Calculated properties

Calculations on K2CoSi3O8 in P1, triclinic with HSE06 yield a computed energy band gap of 4.37 eV. Calculations on IrNb3S8 in C2/m, monoclinic with r2SCAN+rVV10 yield a reflection dip wavelength λ_dip of 460 nm and a R at the reflectance dip of 27 %. Calculations on SrTaO3 in Pnma with r2SCAN yield an average Bader charge of Sr of 1.62 e, an average Bader charge of Ta of 2.59 e and an average Bader charge of O of -1.40 e. Calculations on NaTm(SO4)2 in P21/m, monoclinic with r2SCAN yield a mean atoms-in-molecules (AIM) basin volume for Na of 8.7 Å3, a mean atoms-in-molecules (AIM) basin volume for Tm of 12.0 Å3, a mean atoms-in-molecules (AIM) basin volume for S of 3.3 Å3 and a mean atoms-in-molecules (AIM) basin volume for O of 15.2 Å3.